Computed values

Calculations on the (201) surface of BiRhS (P213) with DFT-r2SCAN yield a surface formation energy of 1.1 J m⁻². With DFT-r2SCAN, we obtain for the (112) surface plane of CoFe₃Sc₂ (Cmcm) a surface formation energy of 2.2 J m⁻². Calculations on the (110) surface plane of O₇V₃ (C2) with DFT-r2SCAN (remark: perhaps lowered by a distortion) yield a surface formation energy of 0.4 J m⁻². With DFT-r2SCAN, we obtain for the (11-20) surface of Ba5Ag2(TeO6)(PO4)2 (R-3m) a surface formation energy of 0.7 J m⁻².